First-principles data

1. amorphous indium gallium zinc oxide with an atomic ratio of In:Ga:Zn = 5:1:6, 17 O atoms (those within 4 Å of the defect) at an O vacancy holding one H (charge -1; as H on metal; the missing O was bonded to 2 In and 2 Zn; nearest metals In at 1.6 Å, In at 1.9 Å, In at 2.5 Å, Zn at 2.5 Å and Zn at 2.8 Å): r2SCAN (remark: not checked against measurements; a learned potential made the glass; it may ionize in a larger cell; metals trap two of the electrons, and in HSE06 such forms are almost never as stable as charge +1; includes a lasting rearrangement of the glass; without the cell's charged background, about 0.2 eV higher per unit of positive charge) mean initial-state ΔEB(O 1s) relative to the same atoms with no defect -0.02 eV
2. C54 TiSi2(001) / 7 atomic planes of N-terminated rock-salt TiN(111) / C54 TiSi2(001) junction, bottom to top, 3:7:3 surface-cell matching, strain up to 3%, close-packed rows rotated by 18° then 18° from one crystal to the next, a < b < c: r2SCAN (remark: this method missed its lab check; an idealized interface) Wa, TiN/overlying TiSi2 interface 2.69 J m⁻²
3. monoclinic hafnium dioxide, N_i, charge +2, spin 1/2, about C1 symmetry, nucleus: Hf with 7 O at 2.03 to 2.26 Å and 1 N at 2.93 Å, 2.93 Å from the atom with the most spin: r2SCAN on HSE06 geometries integrated spin magnetization in the atom's Voronoi volume 0.008 electrons
4. 4H-carborundum (No. 186), F_C, C site with quasi-cubic stacking, spin magnetic moments of 1 μB in the 0 charge state and 0 μB in the -1 charge state, with the -1 state in a metastable atomic configuration: r2SCAN + one-dimensional multiphonon theory with HSE06 coupling (remark: one charge would lose its carrier to a band; such values missed their lab check badly, and real capture can be far faster) σn (direct multiphonon, 300 K, q = 0) 3e-17 cm²
5. gaseous CH2ClBr, name: bromochloromethane: r2SCAN-D4//ωB97X-D3(BJ) (remark: not checked against measurements; not a one-electron transition, so may not be a spectrum's first strong band) VDE of the anion (dissociated into weakly bound fragments) 3.39 eV
6. gas-phase dissociative ionization e⁻ + Cu(OH)(Me-amd) → Cu(OH)⁺ + Me-amd + 2 e⁻, Me-amd: N,N'-dimethylacetamidinato: B2GP-PLYP-D3(BJ)//ωB97X-D3(BJ) (remark: not checked against measurements) 0 K thermochemical limit for the reaction 11.68 eV
7. Ge–O bond cleavage in GeCl2(OH)-OGeH3 (a cluster model of GeO2) by HF together with H3O⁺ in aqueous solution, associative mechanism, 3 additional explicit waters, preformed etchant complex at 1 mol/L: ωB97M-V/C-PCM//B3LYP-D4 (remark: this method missed its lab check; the change with temperature is unreliable) log10 k (Eyring, per bond, k in s⁻¹, 80 °C, 1 M preassociated etchant) 2.1
8. freestanding (11-20)-oriented film of wurtzite AlN (P63mc, 10 cation layers thick), HCl coverage of 1 per 27 Å² on each side: r2SCAN+rVV10 (remark: not checked against measurements) effective coordination number in cation layer 1 from the surface, averaged over both faces 3.4, effective coordination number in cation layer 2 from the surface, averaged over both faces 4.0, effective coordination number in cation layer 3 from the surface, averaged over both faces 4.0, effective coordination number in cation layer 4 from the surface, averaged over both faces 4.0, effective coordination number in cation layer 5 from the surface, averaged over both faces 4.0
9. 6-fold site of α-AlF3(01-12), ligand transfer F* + AlCl(CH3)2 → CH3* + AlFCl(CH3), which hands CH3 to a top Al atom (originally bonded to 6 F), 1.92 nm² supercell: ωB97M-V//r2SCAN+rVV10 (remark: not checked against measurements) ΔE_ads before reaction (negative if bound) -2.17 eV, E_rxn, isolated reactants to isolated products 0.11 eV, reaction energy to the adsorbed products, referenced to the separated reactants, excluding desorption -2.67 eV, product desorption energy 2.79 eV
10. zinc-blende indium monophosphide (No. 216), Ru_In: DD-RSH-CAM (remark: less sure for a partly filled d or f shell) (1+/0) defect level above the top of the valence band 0.84 eV, (1+/0) defect level below the bottom of the conduction band 0.61 eV
11. diamond cubic elemental silicon, Zn_Si–F_i center, charge 0, spin 1/2, about Cs symmetry, nucleus: Si with 4 Si at 2.35 to 2.36 Å, 5.77 Å from the atom with the most spin: r2SCAN on HSE06 geometries (remark: the isotropic part lacks core polarization) isotropic HFCC of ²⁹Si -10.7 MHz, anisotropic part b of the silicon-29 hyperfine interaction (where A∥ = a + 2b) -1.91 MHz
12. dissociative electron ionisation of an isolated RuOF3 molecule giving neutral RuF3, O⁺ and 2 outgoing electrons: r2SCAN-D4//ωB97X-D3(BJ) (remark: not checked against measurements) 0 K thermochemical limit for the reaction 18.14 eV
13. α-cristobalite SiO2(101) with 4.9 ≡Si-OH per nm² (one OH per surface Si bearing it), etch step (*O)2(*S)SiF + HF(g) → (*O)(*S)SiF2 + *OH (HF breaking the Si-O back bond; S in place of one of the site's O neighbours), 1.63 nm² supercell: ωB97M-V//r2SCAN+rVV10 with a CCSD(T) cluster correction (remark: not checked against measurements) ΔE_ads before reaction (negative if bound) -0.63 eV, ΔE from the separated reactants to the product 0.17 eV
14. aqueous process that converts HCl + Y(OH)2(OYCl2(H2O))(H2O) to YCl3(H2O) + Y(OH)3(H2O), non-ionized species at 1 mol·L⁻¹ in pure water, solvent not modeled explicitly: DLPNO-CCSD(T)/CBS//B3LYP-D4 plus ωB97M-V/SMD solvation (remark: checked against only a few measurements) G(products) − G(reactants) at 25 °C -22.5 kJ mol⁻¹
15. platinum dialuminide (No. 225), cubic fluorite, shear plane (001), shear direction [100], all other σij = 0: r2SCAN (remark: past the first instability in r2SCAN) shortest interatomic distance d(Al–Al) at the highest stress for pairs that were neighbours before straining 2.84 Å, longest Al–Al bond length at peak stress (bonds as defined in the unstrained crystal) 3.23 Å, smallest platinum–aluminum separation at maximum stress between atoms that were neighbours at zero strain 2.54 Å, maximum Pt–Al bond length at peak stress (bonds as defined in the unstrained crystal) 2.58 Å
16. a-InGaZnO4 (cooling rate 3 K/ps), metal with a share of the trapped electrons at an O vacancy holding one H (charge -1; with two electrons trapped on metals): r2SCAN (remark: such values missed their lab check, which had only other elements; a learned potential made the glass; some sites may ionize in a larger cell; some sites include a lasting rearrangement of the glass; most sites are probably less stable than at charge +1) 16-site mean of the magnitude of C_Q = eQV_zz/h for In-115 where the atom in question is In 244 MHz, ¹¹⁵In nuclear quadrupole coupling constant C_Q (absolute value, minimum over 16 indium sites) 119 MHz, ¹¹⁵In C_Q magnitude (max. of 16 In sites) 406 MHz, site-to-site variation in the absolute ¹¹⁵In quadrupole coupling constant C_Q (1σ, 16 indium sites) 98 MHz, absolute value of C_Q(¹¹⁵In), averaged over the 4 sites with 3-fold oxygen coordination 338 MHz, absolute value of C_Q(¹¹⁵In), averaged over the 4 sites with 4-fold oxygen coordination 203 MHz
17. B adatom on Rh(111) precovered with 23.8 B atoms per nm², supercell area of 1.01 nm²: rev-vdW-DF2 (remark: the surface itself rearranges; the layer has a lower arrangement that the search missed) net Bader charge of the adsorbate 0.17 e, adsorption-induced work function shift Δφ 0.07 eV, highest adsorbate normal-mode frequency (harmonic approximation) 652 1/cm
18. Al3Hf intermetallic (No. 139), Va_Al, Al 2b site, D0_22 structure: LAK + defect scattering theory (remark: not checked against measurements) Tr(Δρ0)/(3c) (c → 0) 14.1 μΩ cm per at.%
19. Si0.5Ge0.5(100)(2×1) at 1 ML H coverage (one H on each dimer atom), Mo(CO)6 adsorbed, surface cell area 1.22 nm²: r2SCAN+rVV10 (remark: not checked against measurements; one random arrangement of the alloy) molecular adsorption energy (negative if bound) -0.43 eV
20. monoclinic (P21/c) Hf0.5Zr0.5O2 with Gd on 6.25% of the cation sites and compensating vacancies on 1.56% of the O sites, clamped to the polar phase's (001) plane at +1% biaxial strain, in its own lowest orientation, one quasi-random Hf15Zr15Gd2O63 cell: r2SCAN+rVV10 ECN of O 3.4, mean O bond length 2.144 Å
21. nitrided SiO2 on Si(110), O atom (bonded to 2 Si at 1.62 to 1.66 Å with an angle of 145°; 3.4 Å from the defect's centre; 0.5 Å into the amorphous SiO2 from the interface) at a Si dangling bond (backed by three Si, a centre of the Pb family) (charge 0; spin moment 1 μB; 1.0 Å into the Si from the interface) in a stack: HSE06 ΔSCF (remark: atoms' shifts narrowly missed their lab check; one small model of the interface; the mean of any spin-split line) XPS binding-energy shift of O 1s from the same atom's defect-free value 0.01 eV
22. gas-phase DEA reaction ZrHF + e⁻ → ZrF + H⁻: r2SCAN-D4//ωB97X-D3(BJ) (remark: not checked against measurements; a ground state's spin is unsure) 0 K thermochemical limit for the reaction 2.40 eV
23. a-GaZnO (Ga:Zn = 1:2), O atom (bonded to 1 Ga and 3 Zn; 2.93 Å from the defect) at interstitial H (charge -1; as a hydroxyl; nearest metals Zn at 2.4 Å, Ga at 2.5 Å, Zn at 2.5 Å, Zn at 2.5 Å and Ga at 3.0 Å): r2SCAN (remark: not checked against measurements; a learned potential made the glass; metals trap two of the electrons, and in HSE06 such forms are almost never as stable as charge +1; without the cell's charged background, about 0.2 eV higher per unit of positive charge; with the core hole its sign may differ) ΔEB(O 1s, initial state) with respect to the pristine-film O average -0.45 eV, initial-state O 1s core-level binding energy shift relative to the same atom in the defect-free structure -0.01 eV
24. surface reaction Ti(NH)Cl(ads) + H(ads) → Ti(NH)(ads) + HCl(ads) on N/Ti-terminated TiN(100): rev-vdW-DF2 (remark: this method missed its lab check; the saddle is only one stage's, and another may be higher; freeing the products takes more than this barrier; a lower minimum lies just before the saddle; DFT didn't follow the whole path; a reactant or product has no intact minimum) Ea relative to separately adsorbed reactants 2.38 eV